Formula & Symmetry & Case & Functional & Remark & Result \\
\hline
one In atom on free-standing monolayer h-BN with a six-atom hole (one ring) whose 6 rim atoms each carry one H & - & - & rev-vdW-DF2 on r2SCAN+rVV10 geometries & not checked against measurements & barrier to pass through the sheet from where it lands 1.42 eV \\
Ir & Fm-3m & free-standing 4 nm thick (111) film, 18 atomic layers & r²SCAN & a lower magnetic state may have been missed & density of states at the Fermi level 0.970 states/(eV atom) \\
CH$_{2}$CHC* on Ru(0001) & - & - & rev-vdW-DF2 & - & shortest bond from adsorbate C to surface Ru 2.00 Å; longest C-C bond length within the adsorbate 1.45 Å; longest C-H bond length within the adsorbate 1.14 Å \\
β-Si$_{3}$N$_{4}$ & - & $\mathrm{P_{Si}}$–$\mathrm{P_{Si}}$ center, charge 0, atom: P with 3 N at 1.72 to 1.77 Å, part of the defect & r²SCAN & - & Bader charge of P (ground state) 1.98 e \\
amorphous HfO$_{2}$ surface with an OH density of 6.7 nm⁻² & - & tetrakis(dimethylamido)hafnium adsorbed on a full inhibitor layer of butylamine (bound by BuNH2 + OH* → C4H10N* + H2O; 4.2 per nm²), less one molecule per cell,, 1.19 nm² cell & transition-state theory on ωB97M-V//r2SCAN+rVV10 & not checked against measurements; one patch of a glass that a learned potential made; the adsorbed precursor has a lower state, perhaps behind a barrier; with estimated vibrations & Arrhenius activation energy of molecular desorption (250 °C) 0.85 eV; log10 of the rate constant of molecular desorption in s⁻¹ (150 °C) 8.9; log10 of the rate constant of molecular desorption in s⁻¹ (250 °C) 10.9; log10 of the rate constant of molecular desorption in s⁻¹ (350 °C) 12.2 \\
Al_3 cluster on α-cristobalite SiO$_{2}$(101) with 4.9 single silanols per nm² & - & unreacted with the surface & rev-vdW-DF2 & the same calculation in r2SCAN+rVV10 missed its lab check; may include a change of the surface itself; rests on an intact structure that is metastable against reacting with the surface & energy of the heaped or upright form less the flat-lying form -0.22 eV \\
reaction of Si(OSiH$_{3}$)F$_{2}$–OSiH$_{3}$ (model compound for SiO$_{2}$) with H$_{3}$PO$_{4}$ and the H$_{3}$O⁺ ion that cleaves the Si–O linkage in water & - & 3 further explicit waters, etchant at 1 mol/L, its parts already together, associative path & ωB97M-V/C-PCM//B3LYP-D4 & this method missed its lab check; the change with temperature is unreliable & log10 of the Eyring rate per bond in s⁻¹ (80 °C, 1 mol/L of preassociated etchant) -0.8; log10 of the Eyring rate per bond in s⁻¹ (160 °C, 1 mol/L of preassociated etchant) -0.2 \\
low-density amorphous structure of InGaZnO$_{4}$ at 5.53 grams per cubic centimetre & - & O atom (bonded to 1 In, 1 Ga and 1 Zn; 3.02 Å from the defect) at an O vacancy holding one H (charge -1; as H on metal; the missing O was bonded to 1 Ga and 2 Zn; nearest metals Zn at 1.8 Å, Zn at 2.5 Å, Ga at 2.7 Å, Zn at 3.4 Å and Ga at 3.8 Å) & r²SCAN & not checked against measurements; a learned potential made the glass; metals trap two of the electrons, and in HSE06 such forms are almost never as stable as charge +1; without the cell's charged background, about 0.2 eV higher per unit of positive charge; with the core hole its sign may differ & initial-state O 1s binding-energy shift (relative to its element's mean in the defect-free film) -0.27 eV; initial-state O 1s binding-energy shift (relative to the same atom without the defect) -0.02 eV \\